Computed values

When Pt2Pd8Sn [C2/m] is calculated with DFT-r2SCAN, the shortest interatomic distance is 2.762 angstrom. When a neutral Al vacancy (site 2 of 2) in WRu4Al3 [I4/mmm] (32-atom cell) is calculated with DFT-r2SCAN, the avg. 1NN radial relaxation around the defect (+ outward, − inward) is -0.036 angstrom and the maximum host-atom displacement Δr_max is 0.112 angstrom. We ran DFT-PBEsol on Cd9SnSe8 [R3m] (far pair) (remark: doubtful) and found that its defect pairing energy (negative when pairing is favourable) is -0.235 eV. We ran DFT-PBEsol on PtSbSe(11-20) surface [P3m1] (15.5 Å film) and found that its E_surf is 0.91 J m⁻². We ran DD-r2SCANH on neutral Va(Tl) in Li2TlI3 [P-4m2] (48-atom cell) and found that its total magnetic moment per cell is 1 μB and its largest local magnetic moment (spin contribution) is 0.053 μB. When a 2D form of TiSn3S8 [P2/m] (2 layers) is calculated with rev-vdW-DF2, the E_vac − E_VBM is 6.60 eV. We ran DFT-r2SCAN on Rb2MgCrH6 [P-3m1] and found that its V/N is 15.9 Å³/atom. When Ca3Ni4In4(001) surface [I-43m] (3.8 Å film) is calculated with DFT-r2SCAN, the mean distance to the closest neighbouring atom is 2.729 angstrom, the extent of the slab's atomic coordinates along the surface normal is 3.400 angstrom and the shortest interatomic distance is 2.344 angstrom. We ran PBEsol+DMFT on Sc2ZrCo3(110) surface [P4/mmm] (8.8 Å film) and found that its calculated energy gap is 0.00 eV. When Sc2N(001) surface [I41/amd] (7.1 Å film) is calculated with DFT-r2SCAN, the work function is 2.85 eV. We ran HSE12s on ScHfN2(11-20) surface [R-3m] (7.9 Å film) and found that its calculated energy gap is 0.00 eV. We ran DFT-HSE06 on Pt(Ti) in MAX-phase Ti2GaC (1 in 16) and found that its substitution energy E_sub is 2.40 eV.